DFT results

HSE06 gives BaMgBiH(112̄0) surface (No. 156) (7.2 Å film) a slab thickness between the outermost nuclei of 6.681 Å and a closest atom–atom distance of 1.797 Å.
r²SCAN+rVV10 predicts that a Ti-for-Sn substitution in Ag₂InSnTe₄ (No. 121) (1 in 4) has a substitution energy E_sub of -1.28 eV.
r2SCAN predicts that the (11-20) surface of MgV4AlC2 (P-6m2) (4.4 Å film) has a density of states within about 0.2 eV of the Fermi energy of 0.625 states/eV per atom.
HSE06 gives Eu₂Zn₄SiGe₃ (No. 38) a calculated E_gap of 0.00 eV.
PBEsol gives wolframite-type GaTaO₄(001) surface (12.4 Å film) an ionisation energy of 6.91 eV.
r²SCAN+D3(BJ) predicts that a neutral Pt vacancy in PtAgCu3 (I4mm) (45-atom cell, from the pure elements) has a defect formation energy of 1.66 eV.
Measurements on undoped SiSe2 (phase not stated) find a band gap of 2.4 eV. HISS+SOC gives a Sn-for-Si substitution in SiSe₂ (No. 72) (10% Sn) a calculated largest gap near E_F of 3.076 eV and a calculated HOMO-LUMO gap of 3.076 eV.
TM predicts that an Ir-for-Pt substitution (site 1 of 2) in Co₄Pt₃Pd (No. 123) (16.7% Ir) has a density of states within about 0.4 eV of the Fermi energy of 1.069 states/eV per atom, a spin polarization near E_F of -46.48 %, a net spin magnetisation per cell of 18.03 μ_B and a largest on-site spin moment of 1.931 μ_B.